DD-PBE0 on r2SCAN+rVV10 geometries predicts that rutile TiO$_2$ ((100) film strained 25% of the way to the lattice of WO2, space group Pnnm) (remark: not checked against measurements) has a computed band gap of 3.1 eV.
HSE06 gives wurtzite Al0.83Sc0.17N with Lu on 12.5% of the cation sites (stress-free, one quasi-random Al34Sc8Lu6N48 cell) (remark: this method missed its lab check) a computed band gap (counting any defect levels) of 4.7 eV.
HSE06 on r2SCAN+rVV10 geometries predicts that HfO$_2$:Mg (Pca2₁, 3.12% cation-site substitution, 1.56% of O sites vacant for charge balance) (uniform cation-plane-crossing switching path through Pbcm (oxygen crosses), (001) film, ε$_{biax}$ = -3%, one quasirandom Hf$_{31}$MgO$_{63}$ cell) has a computed band gap (at the transition state) of 5.5 eV.
HSE06 on r2SCAN+rVV10 geometries gives P21/c HfO$_2$ co-doped with 12.5% La on the cation sublattice and 6.25% F on the anion sublattice (relaxed lattice parameters and positions (zero stress), one Hf$_{28}$La$_4$O$_{60}$F$_4$ SQS, no configurational averaging) (remark: not checked against measurements) a computed band gap (counting any defect levels) of 5.9 eV.
HSE06 on r2SCAN+rVV10 geometries gives polar orthorhombic (Pca21) HfO2 with Lu on 6.25% of the cation sites and Ta on 6.25% of the cation sites (stress-free, one quasi-random Hf28Lu2Ta2O64 cell, lowest unconstrained path found for polarization reversal in 32 formula units) a computed band gap (at the transition state) of 5.3 eV.
HSE06 on r2SCAN+rVV10 geometries predicts that B1-phase GaN with Mg occupying 25% and Zr occupying 25% of cation sites (relaxed lattice parameters and positions (zero stress), one Ga$_{24}$Mg$_{12}$Zr$_{12}$N$_{48}$ SQS, no configurational averaging) (remark: this method missed its lab check) has a computed band gap (counting any defect levels) of 2.7 eV.
DD-PBE0 on r2SCAN+rVV10 geometries predicts that TiO$_2$ in the rutile structure with Ti partially replaced by Ga and P (1 and 1, respectively, in 8 formula units) (lowest-energy arrangement identified, zero stress, space group Cm (No. 8)) (remark: not checked against measurements; functionals give different space groups) has a computed band gap of 3.5 eV.
HSE06 on r2SCAN+rVV10 geometries gives Hf$_{0.5}$Zr$_{0.5}$O$_2$:Lu (Pca2₁, 6.25% cation-site substitution, 1.56% of O sites vacant for charge balance) ((111) layer biaxially strained by +2%, one Hf$_{15}$Zr$_{15}$Lu$_2$O$_{63}$ quasirandom cell, no configurational averaging) (remark: not checked against measurements) a computed band gap (counting any defect levels) of 5.0 eV.
HSE06 on r2SCAN+rVV10 geometries gives a parallel bilayer of PtS2 on H-MoTe2 in AbA CaB stacking (site letters run upward, cations lowercase and anions uppercase, layers constrained to equal in-plane lattice constants) (remark: not checked against measurements) a computed band gap of 1.0 eV.
HSE06 on r2SCAN+rVV10 geometries predicts that t-phase HfO$_2$ (P42/nmc) with 6.25% Y (cation-site basis) and 1.56% compensating O vacancies (O-site basis) (lattice-matched to the polar phase's (001) plane under +1% biaxial strain, own minimum-energy orientation, cation disorder from a single Hf$_{30}$Y$_2$O$_{63}$ SQS) (remark: not checked against measurements; the tetragonal cell is distorted, and is tetragonal only on average) has a computed band gap (counting any defect levels) of 5.9 eV.
HSE06 on r2SCAN+rVV10 geometries gives polar orthorhombic (Pca2_1) Hf$_{0.5}$Zr$_{0.5}$O$_2$, Al on 6.25% of cation sites, Sc on 6.25% of cation sites, compensating O vacancies on 3.12% of O sites (zero stress, one Hf$_{14}$Zr$_{14}$Al$_2$Sc$_2$O$_{62}$ SQS supercell, coherent switching path through the t-phase) (remark: a more distorted form of the stress-free polar phase is lower) a computed band gap (at the transition state) of 5.1 eV.
r2SCAN+rVV10 predicts that the 180-degree domain wall lying in (100) in ferroelectric Pca21 ZrO$_2$ (with the tetragonal pattern reversed and the polar layers in register, strained across the polar axis by 0% along a and -1.5% along b) (remark: not checked against measurements) has a computed band gap (of a single domain, on the supercell's k-mesh) of 4.4 eV, a computed band gap (with the walls, on the supercell's k-mesh) of 4.2 eV, a valence band edge relative to the single-domain value of 0.13 eV and a change in conduction band minimum from the single-domain value of -0.06 eV.